First-principles data

compound & symmetry & theory & largest principal Born effective charge of V [e] \\
\hline
Sr2CrVO6 & Fm-3m & derived from Berry phases for the Born charges (r2SCAN+U) & 8.70 \\